Calculated properties

* SbP5 in Cm, Te substituting for P (site 2 of 5), 1 in 30: r2SCAN+D3(BJ)-ATM+SOC (remark: doubtful: it includes the strain energy of another functional's geometry) substitution energy 1.01 eV
* rubidium fluorosilicate (110) in Fm3̄m, slab thickness = 5.9 Å: r2SCAN valence band maximum below the vacuum level 8.45 eV
* fcc palladium, lithium substitutional, site fraction 1/27: r2SCAN substitution energy -1.16 eV
* silver copper oxide AgCuO₂ in P2₁/c, (010) slab, slab thickness = 6.5 Å: HSE06 valence band maximum below the vacuum level 5.68 eV
* ZrPd2Al5 in I4/mmm, (100) surface, 8.2 Å film: r2SCAN surface energy 1.72 J/m^2
* Ag₂GeHgSSe₃ (010) in Cm, slab thickness = 4.1 Å: WC theoretical energy gap 1.89 eV
* strontium ruthenium antimonide SrRuSb₂ in P4/nmm, (100) slab, slab thickness = 10.9 Å: PBEsol work function 3.97 eV
* ordered CaMg₅Al₀.₅Ga₁.₅ in C2: PET-OMat-S (machine-learned potential) arithmetic mean of the Voigt and Reuss shear moduli 22.59 GPa, Young's modulus E in the Hill approximation 56.59 GPa, Γ-point frequency of the computational cell's topmost phonon branch 305.2 cm^-1, Poisson's ratio ν_H in the Hill approximation 0.253, polycrystalline longitudinal elastic wave velocity v_l 5.245 km/s, transverse wave speed c_T in a polycrystalline solid 3.017 km/s
* barium arsenide Ba₄As in R3̄m, strontium substitutional on barium (12-fold site), site fraction 1/28: r2SCAN N(E) within ~0.4 eV of E_F 1.030 states/eV per atom
* Al₂SiTe (110) in I4̄2d, slab thickness = 10.5 Å: LDA CBM depth below vacuum 4.63 eV
* CdSbP in C2: PBEsol average volume per atom 25.8 Å3/atom
* intermetallic La₆GaSn₂ (101̄0) in P6̄2m, slab thickness = 21.2 Å: HSE06 (remark: doubtful: it includes the strain energy of another functional's geometry) surface energy 0.87 J/m^2
* ordered Sr₀.₅Ca₀.₅Y₂S₄ in R3m, neutral sulfur vacancy defect (next to 1 Ca, 1 Sr and 2 Y), calculated in a cell of 28 atoms: r2SCAN mean outward displacement of first-shell atoms from the defect site -0.103 Å, maximum host-atom displacement 0.342 Å
* Pt4SeS5Te2 in P1: BEEF-vdW (remark: doubtful: it includes the strain energy of another functional's geometry) enthalpy of mixing ΔH_mix from the Cm end members Pt₂Se₃Te and Pt₂S₃Te 6.656 meV/atom
* Sc2Co2Si in Immm, (100) surface, 3.8 Å film: r2SCAN work function 3.64 eV
* ordered W₀.₅Mo₀.₅S₀.₅Te₁.₅ in Cm, antimony substitutional on tellurium (site 1 of 3), site fraction 1/12: HSE06 theoretical occupied-unoccupied gap 0.000 eV
* intermetallic Ta₈V (110) in I4/mmm, slab thickness = 13.8 Å: optB88-vdW N(E) within ~0.2 eV of E_F 1.301 states/eV per atom
* CGe₅Si₄ in R3m: mBEEF (remark: doubtful: it includes the strain energy of another functional's geometry) ΔE_f 0.27 eV/atom
* Ag2HgSiSSe3 in Cm, Br substituting for S, 1 in 4: HSE06 theoretical maximum gap around the Fermi energy 0.860 eV, theoretical occupied-unoccupied gap 0.000 eV
* BiNY₂, (100)-oriented film, ≈11-Å-thick layer, indices in the ordered crystal's lattice basis: r2SCAN N(E) within ~0.2 eV of E_F 0.102 states/eV per atom
* CaRu2Ga3 in Cmcm, (110) surface, 12.1 Å film: PET-OMAD-S (machine-learned potential) surface energy 1.39 J/m^2
* intermetallic Y₅Rh₂Ag in Fmmm: HSE06 N(E) within ~0.4 eV of E_F 0.710 states/eV per atom
* intermetallic Mg₂IrZn₂ in C2/c: HSE06 (remark: doubtful: it includes the strain energy of another functional's geometry) ΔE_f -0.30 eV/atom
* epsilon-tricobalt nitride, arsenic substitutional on nitrogen, 25% As doping: PBEsol a 4.605 Å, unit-cell parameter c 4.430 Å, average distance from the dopant site to its 6 nearest neighbors 2.289 Å, lattice volume change on a per-atom basis 8.084 %
* Ca4Ag2Ga in R-3m: r2SCAN+D3(BJ) N(E) within ~0.2 eV of E_F 0.521 states/eV per atom
* Mg3HfNi4 in P4/mmm, (110) surface, 4.3 Å film: HSE06 work function 3.62 eV
* BrCaO in C2/m, ultrathin sheet, 3 ML: MACE-MPA-0+D3(BJ) (machine-learned potential) cleavage energy E_cl 0.17 J/m^2
* GeLa₂MoO₈ in I4̄, aluminum substitutional on germanium, site fraction 1/5: r2SCAN theoretical maximum gap around the Fermi energy 2.471 eV, theoretical occupied-unoccupied gap 0.144 eV
* Cu₂HfMg₂O₈Si in C2/m: r2SCAN ΔE_f -2.39 eV/atom
* titanium gold zinc carbide Ti₄AuZnC₂ in P6̄m2: r2SCAN N(E) within ~0.4 eV of E_F 0.630 states/eV per atom
* CNbSnTi in P6̄m2, neutral tin vacancy defect (next to 6 Sn and 6 Ti), calculated in a cell of 32 atoms: vdW-DF-cx N(E) within ~0.4 eV of E_F 0.602 states/eV per atom
* La4P4SeS3 in Pmn21: PET-OMAD-S+D3(BJ) (machine-learned potential) transverse wave speed c_T in a polycrystalline solid 2.283 km/s, θ_D from the mean sound velocity 270.1 K